Mg₆SO₃Se₂ (space group P1) by DFT (PBEsol) → εs 8.9
Ba₂OsO₆ (space group P3̄m1) by DFT (PBEsol) → εs 25.0